Experiment gives Ni5Al3 (Cmmm) a density of 6.7 g/cm³. r2SCAN meta-GGA predicts that Ni5Al3 [R-3m] has a mass density of 6.85 g cm⁻³, an energy above the convex hull of competing phases of 34 meV per atom, an energy of cohesion of 4.78 eV/atom and an electronic DOS g(E_F) of 0.57 per eV per atom.
r2SCAN meta-GGA predicts that lithium metagermanate [Cmc21] has a magnetization M of 0.0 μB/atom.